{"formula": "C on O's site with added H near the interface of amorphous HfO2 on amorphous In3GaZn2O8", "case": "6.4 Å into the amorphous In3GaZn2O8 from interface 2", "xc": "hybrid DFT (HSE06)", "remark": "one site in one model; a metastable level; the passivant doesn't stay bonded at the defect; includes a wider rearrangement of the stack; this method missed its lab check", "+6/+5 trap level above the valence band edge of amorphous In3GaZn2O8 [eV]": 1.06}
{"formula": "substitutional nitrogen (N_O) near the interface in an amorphous Al2O3-on-In3GaZn2O8 stack, both layers amorphous", "case": "in the amorphous In3GaZn2O8, 2.4 Å away from interface 1", "xc": "HISS", "remark": "one site in one model; a metastable level in HSE06; includes a wider rearrangement of the stack; the same calculation in HSE06 missed its lab check", "+3/+2 trap level above the valence band edge of amorphous In3GaZn2O8 [eV]": 1.94, "+1/0 trap level above the valence band edge of amorphous In3GaZn2O8 [eV]": 1.72}